Computed values

Cd2Zn3S5 (Cm), Mg substituting for Zn (site 2 of 3), 1 in 9 / HSE06 / computed largest gap near EF: 2.698 eV / computed energy gap between occupied and unoccupied states: 2.698 eV
InGa2P3 (I-4m2), Si substituting for P (next to 2 Ga and 2 In), 16.7% Si / PBEsol / computed largest gap near EF: 0.621 eV / computed energy gap between occupied and unoccupied states: 0.000 eV
SnSiC2 (P3m1) / HSE06 / computed largest gap near EF: 1.855 eV / computed energy gap between occupied and unoccupied states: 1.855 eV
ordered AlP0.25As0.75 (Amm2), Hg on the Al site (next to 2 As and 2 P), 1 in 32 / r2SCAN+D3(BJ) / computed largest gap near EF: 1.548 eV / computed energy gap between occupied and unoccupied states: 0.000 eV
MgZn4SSe4 (R3m), B on the Zn site (site 2 of 4), 1 in 12 / B3LYP+D3(BJ) / computed largest gap near EF: 1.656 eV / computed energy gap between occupied and unoccupied states: 0.000 eV
KAlGeO4 (P31c), Si on the Al site, 25% Si / MS2 / computed largest gap near EF: 2.333 eV / computed energy gap between occupied and unoccupied states: 0.306 eV
ordered In0.5Al0.5N (I-42d), neutral antisite Al on the In sublattice, 32-atom cell / HSE06@PBE / computed largest gap near EF: 2.640 eV / computed energy gap between occupied and unoccupied states: 2.640 eV [experiment: In0.5Al0.5N (alloy, wurtzite, P63mc): optical gap 2.56 eV (film, sputtered on sapphire, degenerate n-type 10^20-10^21 cm-3, Burstein-Moss shifted)]
BiSb3Se3Te3 (Pm), neutral Se-on-Te antisite (next to 2 Bi and 1 Sb), 40-atom cell / PBE+D3(BJ) / computed largest gap near EF: 0.264 eV / computed energy gap between occupied and unoccupied states: 0.264 eV